{"formula": "Ba2Bi2O5", "sg": "P21/m", "case": "(100) surface", "xc": "r2SCAN", "surface energy [J/m2]": 0.15}
{"formula": "H64HfSn15", "sg": "P1", "case": "(11-1) surface plane", "xc": "r2SCAN+rVV10", "surface energy [J/m2]": 0.08}
{"formula": "Li2SnSrTe4", "sg": "I-42m", "case": "(100) surface plane", "xc": "r2SCAN", "surface energy [J/m2]": 0.26}
{"formula": "AsFeSe", "sg": "P21/c", "case": "(010) surface plane, ISPIN = 1", "xc": "r2SCAN", "surface energy [J/m2]": 1.14}
{"formula": "B2SiV5", "sg": "I4/mcm", "case": "(103) surface plane", "xc": "r2SCAN", "surface energy [J/m2]": 3.39}
{"formula": "As3Ga5Te3", "sg": "Cm", "case": "(111) surface plane", "xc": "r2SCAN+rVV10", "surface energy [J/m2]": 0.74}
{"formula": "ClCu3S3Te", "sg": "R3m", "case": "(01-12) surface plane", "xc": "r2SCAN", "surface energy [J/m2]": 0.19}
{"formula": "breithauptite (NiSb)", "case": "(10-12) surface plane, ISPIN = 1", "xc": "r2SCAN", "surface energy [J/m2]": 0.99}
{"formula": "CsCl-type NdZn", "case": "(211) surface plane", "xc": "r2SCAN", "remark": "perhaps lowered by a distortion", "surface energy [J/m2]": 1.04}
{"formula": "Cu2LaScSi2", "sg": "P-3m1", "case": "(10-13) surface plane", "xc": "r2SCAN", "surface energy [J/m2]": 1.38}
{"formula": "GeHg2Te4", "sg": "I-42m", "case": "(102) surface plane", "xc": "r2SCAN+rVV10", "surface energy [J/m2]": 0.36}
{"formula": "Pd4Y2Zn3", "sg": "Cmce", "case": "(130) surface plane", "xc": "r2SCAN", "surface energy [J/m2]": 1.36}
{"formula": "BiOS", "sg": "Cmce", "case": "(310) surface", "xc": "r2SCAN+rVV10", "surface energy [J/m2]": 0.55}
{"formula": "AlGeO5Y", "sg": "Pbam", "case": "(201) surface plane", "xc": "r2SCAN", "surface energy [J/m2]": 1.34}
{"formula": "Nb5W3", "sg": "R-3m", "case": "(0001) surface plane", "xc": "r2SCAN", "surface energy [J/m2]": 2.71}
{"formula": "OsReV2", "sg": "Fm-3m", "case": "(111) surface plane", "xc": "r2SCAN", "surface energy [J/m2]": 3.46}
{"formula": "Si2BP", "sg": "I-42d", "case": "(213) surface", "xc": "r2SCAN", "remark": "may be polar", "surface energy [J/m2]": 1.85}
{"formula": "CuHfSi2", "sg": "P4/nmm", "case": "(111) surface plane, alt. termination", "xc": "r2SCAN", "surface energy [J/m2]": 1.97}
{"formula": "ThCr2Si2-type As2LaPd2", "case": "(103) surface plane", "xc": "r2SCAN", "surface energy [J/m2]": 0.67}
{"formula": "Pd3S8", "sg": "R-3", "case": "(3-1-21) surface plane", "xc": "r2SCAN", "surface energy [J/m2]": 0.44}
{"formula": "Ag2BeSiTe4", "sg": "I-4", "case": "(101) surface plane, alt. termination", "xc": "r2SCAN+rVV10", "surface energy [J/m2]": 0.47}
{"formula": "Ga4NiTb", "sg": "Cmcm", "case": "(130) surface plane, ISPIN = 1", "xc": "r2SCAN", "surface energy [J/m2]": 1.21}
{"formula": "Pt2Cd", "sg": "Fd-3m", "case": "(100) surface", "xc": "r2SCAN+rVV10", "remark": "perhaps lowered by a distortion", "surface energy [J/m2]": 1.45}
{"formula": "ordered Hg0.4Cd0.4Zn0.2Se", "sg": "I-4m2", "case": "(116) surface plane", "xc": "r2SCAN+rVV10", "surface energy [J/m2]": 0.44}